Computed values

Compound & Space group & System & Method & Remark & Result & experiment \\
\hline
PtTiAl$_{3}$ & P3m1 & - & SevenNet-l3i5 (machine-learned potential) & - & cell volume per atom 17.0 Å³ per atom & - \\
Ta$_{3}$WCu$_{4}$Al$_{4}$ & Cm & neutral Ta vacancy (VTa) (next to 5 Al, 7 Cu, 3 Ta and 1 W), calculated in a cell of 36 atoms & OFR2 & - & density of states within about 0.4 eV of the Fermi energy 0.470 states/eV per atom & - \\
LaScPd$_{2}$Ga$_{2}$ & P$\bar{3}$m1 & - & r²SCAN & - & ΔH$_{f}$ -0.91 eV/atom & - \\
GaGe$_{2}$Sb(1 1 0) & I$\bar{4}$2d & 6.3-Å-thick slab & GGA-PBEsol & doubtful & WF 4.56 eV & - \\
ZnMn$_{3}$O$_{7}$ & R$\bar{3}$ & neutral O vacancy (VO) (next to 3 Mn), pure-element reservoirs, 44-atom supercell & GGA-PBEsol & not the ground state & E$_{form}$ 3.64 eV & - \\
NaNiO$_{2}$(0 1 0) & P2$_{1}$/c & 4.5-Å-thick slab & r²SCAN+rVV10 & - & E$_{vac}$ − E$_{VBM}$ 4.21 eV & - \\
RhNiCu4 & P4/mmm & (110) surface, 3.6 Å film & r²SCAN & - & electron spin polarization in an energy window around E$_{F}$ -36.42 %; largest local spin magnetic moment μ$_{spin}$ 1.111 μ_B & - \\
LaRhNiSnSb(1 0 0) & P4/nmm & 8.8-Å-thick slab & HSE12s+SOC & doubtful: it includes the strain energy of another functional's geometry & surface formation energy 1.09 J/m^2 & - \\
Hf3TiIn & Cmcm & (010) surface, 11.3 Å film & HSE & - & WF 4.26 eV & - \\
Mn$_{6}$Co$_{5}$Ni & Immm & - & BEEF-vdW & - & total magnetic moment per atom 2.11 Bohr magnetons per atom & - \\
TiCuAl2 & P1 & neutral Cu vacancy, 36-atom cell & HSE12s & - & density of states within about 0.4 eV of the Fermi energy 0.542 states/eV per atom & - \\
anatase (TiO$_{2}$) & - & Lu at the Ti position (LuTi), on 1 of 10 sublattice sites & rev-vdW-DF2+U & doubtful: the moment doesn't fit the electron count, so bands are partly filled on this k-mesh & calculated largest gap near E$_{F}$ 2.535 eV; calculated gap between the highest occupied and lowest unoccupied levels 0.000 eV & undoped TiO2 (anatase, I41/amd): band gap = 3.2 eV (bulk) \\
Mg$_{4}$Sc$_{5}$Al(1 1 0) & P4/mmm & 5.0-Å-thick slab & HSE & - & calculated VBM–CBM gap 0.00 eV & - \\
Fe$_{4}$Co$_{3}$Ni & Pmmm & - & r²SCAN & - & total magnetic moment per atom 2.26 Bohr magnetons per atom & - \\
Mg3Y3IrPt2 & P-62m & (10-10) surface, 18.9 Å film & HISS & - & density of states within about 0.2 eV of the Fermi energy 0.530 states/eV per atom & - \\
MgCdS2 & P3m1 & neutral S vacancy (next to 3 Cd and 1 Mg), 32-atom cell & r²SCAN & - & mean radial shift ⟨Δr⟩ of the defect's first neighbours (negative if inward) -0.123 Å; maximum host-atom displacement 0.864 Å & - \\
SrTe(10$\bar{1}$0) & P6$_{3}$/mmc & 4.0-Å-thick slab & r²SCAN & - & E$_{vac}$ − E$_{VBM}$ 4.74 eV & - \\
La3BiO6 & R-3 & Sr substituting for La, 1 in 12 & r²SCAN & - & substitution energy E$_{sub}$ 2.60 eV & - \\
Na$_{2}$Li$_{2}$V$_{4}$Se$_{5}$S$_{3}$ & Cm & - & HSE & - & calculated VBM–CBM gap 0.68 eV & - \\
monoclinic wolframite-type CuWO$_{4}$(0 0 1) & P2/c & 10.0-Å-thick slab & HSE & not the ground state & calculated VBM–CBM gap 3.02 eV & bulk CuWO4 (P-1): band gap = 2.3 eV \\
WSeTe & Pmmn & neutral Se vacancy, 24-atom cell & r²SCAN & - & calculated largest gap near E$_{F}$ 0.436 eV; calculated gap between the highest occupied and lowest unoccupied levels 0.436 eV & - \\
AuGaS$_{2}$ & R$\bar{3}$m & O at the S position (OS), on 1 of 14 sublattice sites & r²SCAN & - & substitution energy E$_{sub}$ -0.81 eV & - \\
Cu$_{3}$Sn & I4/mmm & neutral Cu vacancy (VCu) (site 1 of 2), 32-atom supercell, Sn-rich conditions & HSE & doubtful: it includes the strain energy of another functional's geometry & E$_{form}$ 0.17 eV & - \\
In$_{5}$Sn$_{2}$Bi$_{4}$ & P2/m & neutral In vacancy (VIn) (site 2 of 3), calculated in a cell of 33 atoms & r²SCAN & doubtful & density of states within about 0.4 eV of the Fermi energy 0.455 states/eV per atom & - \\
PdNi$_{2}$Au$_{3}$Sn$_{6}$(10$\bar{1}$0) & P$\bar{3}$m1 & 3.6-Å-thick slab & HSE & doubtful: it includes the strain energy of another functional's geometry & surface formation energy 0.80 J/m^2 & - \\
ScYAsSb & R3m & - & DFT-LDA & - & density of states within about 0.4 eV of the Fermi energy 0.199 states/eV per atom & - \\
Zr$_{2}$Mo$_{2}$C$_{3}$ & R3m & neutral Zr vacancy (VZr) (6-fold site), calculated in a cell of 28 atoms & r²SCAN & - & mean radial shift ⟨Δr⟩ of the defect's first neighbours (negative if inward) 0.011 Å; maximum host-atom displacement 0.132 Å & - \\
MoMnFeAl & P4mm & vanadium at the Mn position, on 1 of 8 sublattice sites & HSE & - & density of states within about 0.4 eV of the Fermi energy 0.188 states/eV per atom & - \\
Ca$_{4}$BiTe$_{2}$Br & Cccm & - & r²SCAN+D4 & - & absorption edge at α = 10 μm⁻¹ 2.279 eV; power reflection coefficient at 589 nm 26.32 %; optical constant n at 589 nm 3.077; extinction coefficient at 589 nm 0.288; optical constant n at 193 nm 1.511; extinction coefficient at 193 nm 1.839 & - \\
ZrTi3Ru2 & P4/mmm & W substituting for Ti (13-fold site), 1 in 12 & optB88-vdW & - & density of states within about 0.4 eV of the Fermi energy 0.767 states/eV per atom & - \\
Ag$_{3}$Bi$_{3}$ZrS$_{8}$ & R$\bar{3}$m & - & mBEEF & - & direction-averaged hole mass m$_{h}$ (harmonic mean) 0.260 m_e & - \\
Ti3AuC & Pm-3m & neutral C vacancy, 40-atom cell & PBEsol+DMFT & - & largest persistent d-electron local moment in the paramagnet 0.209 μ_B; instantaneous d-shell moment (maximum over sites) 1.627 μ_B & - \\